Crystal & Space group & Case & Theory & Result \\
\hline
Ti-Ag-Au compound Ti$_{2}$AgAu & Pmm2 & 1/1 superlattice & MACE-MPA-0 (machine-learned potential) & G$_{VRH}$ 34.39 GPa; VRH Young's modulus 94.28 GPa; max. Γ phonon freq. (computed cell) 200.1 1/cm; Poisson's ratio (Voigt–Reuss–Hill average) 0.371; aggregate compressional wave velocity V$_{P}$ 4.143 km/s; shear sound speed (polycrystalline) 1.879 km/s \\
V-Ru compound VRu$_{3}$ & Pm-3m & - & PBEsol & formation energy -0.07 eV/atom \\
BiPd$_{2}$Rh$_{2}$La$_{2}$SbAs$_{2}$ & P2$_{1}$/m & 2/2 superlattice & MACE-MPA-0 (machine-learned potential) & G$_{VRH}$ 29.32 GPa; VRH Young's modulus 79.89 GPa; Poisson's ratio (Voigt–Reuss–Hill average) 0.362; aggregate compressional wave velocity V$_{P}$ 3.862 km/s; shear sound speed (polycrystalline) 1.795 km/s; θ$_{D}$^el 216.5 K \\
CoNiSi$_{2}$ (cobalt nickel silicide) & P2$_{1}$ & - & r²SCAN & a-axis length 4.411 Å; b 4.416 Å; unit-cell parameter c 4.420 Å; mass density 6.705 g/cm3; average nearest-neighbor distance 2.312 Å; β (conventional cell) 90.25 deg \\